crystal	symmetry	functional	calculated bandgap energy [eV]
Sn2S3Se	P-3m1	rVV10	0.76